Computed values

c-Si, (F_{i}–Pt_{Si}) defect complex | HSE06 hybrid DFT (remark: shallow levels aren't counted) | highest stable charge: 1 e | lowest stable charge: -1 e
Y3TaO7 in Cmcm, No. 63, (110)-oriented surface, terminated by a half-occupied layer of O, with 2 O and Y beneath and, on the other side, terminated by a half-occupied layer of O, with 3 O beneath | r2SCAN meta-GGA | mean surface energy: 1.15 J/m² | mean tensile surface stress averaged over directions: 1.9 N/m
MgZn7O8 in Cm, No. 8, (001)-oriented surface, MgZnO2-terminated, with Zn2O2 beneath, from the bulk band edges | HSE06 hybrid DFT | electron affinity: 3.66 eV
HfO2 in Pca21, No. 29, Ta_{Hf} defect | PBE0 (remark: some electrons of Ta_Hf(-3) may be the host's own; some electrons of Ta_Hf(-4) may be the host's own) | transition level above valence band (-3/-4): 5.92 eV
PdSe in P42/mbc, No. 135, Li_{i} defect | r2SCAN with HSE06 band edges | transition level above valence band (+1/0): 0.91 eV | transition level below conduction band (+1/0): 0.01 eV
SrPTe3 in P21/c, No. 14, H_{i} defect | DD-RSH-CAM | transition level above valence band (+1/-1): 1.06 eV | transition level below conduction band (+1/-1): 0.89 eV
Na2Ga2GeO6 in C2/m, No. 12, vanadium-on-Ga substitution | r2SCAN with HSE06 band edges | emission width at 300 K (hole capture at charge 0): 0.69 eV
Sr2YAg5S6 in C2/m, No. 12, Sr_{Ag} defect, Wyckoff 2a (0, 0, 0), at the chemical potential limit that most favors the defect | r2SCAN with HSE06 band edges (remark: further charges may be stable) | formation energy with Fermi level at valence band top (charge +1): 0.14 eV | formation energy with Fermi level at valence band top (charge -1): 4.45 eV